Computed values

PbGe3 (space group I-42d) by DFT (PBEsol) → D(E) averaged from about 0.4 eV below to about 0.4 eV above E_F 0.112 states/eV per atom
ZnW2O4 (space group Fd-3m) by DFT (LDA) → D(E) averaged from about 0.4 eV below to about 0.4 eV above E_F 0.376 states/eV per atom
VHfMoC3 (space group P-3m1) by DFT (PBEsol) → D(E) averaged from about 0.4 eV below to about 0.4 eV above E_F 0.423 states/eV per atom, modulus of rigidity (Hill average) 210.4 GPa, VRH Young's modulus 513.8 GPa, elastic stiffness c11 571.3 GPa, elastic stiffness c12 159.2 GPa, elastic stiffness c13 185.6 GPa
Zr4AuGa (space group I422) by DFT (PBEsol) → D(E) averaged from about 0.4 eV below to about 0.4 eV above E_F 1.137 states/eV per atom, highest Γ-point phonon frequency of the simulation cell 239.2 cm-1
AlAgNi2 (space group Fmmm) by DFT (PBEsol) → D(E) averaged from about 0.4 eV below to about 0.4 eV above E_F 0.451 states/eV per atom, highest Γ-point phonon frequency of the simulation cell 310.3 cm-1
ordered Sr0.5Ca0.5YAu2Zn2 (space group C2/m), +1.2% equibiaxial strain in (001) by DFT (PBEsol) (remark: doubtful: the average over energy may be far from the value at the Fermi level itself, and can even change the other way) → D(E) averaged from about 0.4 eV below to about 0.4 eV above E_F 0.624 states/eV per atom
Co3MoCr2Ta6 (space group Immm) by DFT (r2SCAN) → D(E) averaged from about 0.4 eV below to about 0.4 eV above E_F 0.553 states/eV per atom, spin polarization ratio near the Fermi energy 43.50 %, largest atomic spin magnetic moment 1.415 μB
Ba3Ti2Se6 (space group I4/mmm) by DFT (LDA) (remark: doubtful) → D(E) averaged from about 0.4 eV below to about 0.4 eV above E_F 0.736 states/eV per atom, largest atomic spin magnetic moment 0.000 μB
AlPd3 (space group P4/mbm) by DFT (PBEsol) → D(E) averaged from about 0.4 eV below to about 0.4 eV above E_F 0.635 states/eV per atom, modulus of rigidity (Hill average) 64.85 GPa, VRH Young's modulus 174.2 GPa, elastic stiffness c11 298.8 GPa, elastic stiffness c12 104.6 GPa, elastic stiffness c13 152.9 GPa
V2Ag3Au5 (space group Amm2) by BEEF-vdW (remark: doubtful: the cells may be in different spin or electronic states, so their differences needn't come from the stated change) → D(E) averaged from about 0.4 eV below to about 0.4 eV above E_F 0.696 states/eV per atom
Hf3Nb5Ru4 (space group I4/mmm), -2% uniaxial strain along [001] by DFT (LDA) → D(E) averaged from about 0.4 eV below to about 0.4 eV above E_F 0.850 states/eV per atom
Pt5W (space group P2/m) by r2SCAN-L → D(E) averaged from about 0.4 eV below to about 0.4 eV above E_F 0.880 states/eV per atom